DFT results

We ran DFT (r2SCAN) on Li4MnNi3O8 [R-3m] and found that its magnetization M is 0.44 μ_B/atom.
We ran DFT (r2SCAN) on L12 SiNi3 (using the PtNi3 cell parameters) and found that its magnetization M is 0.04 μ_B/atom.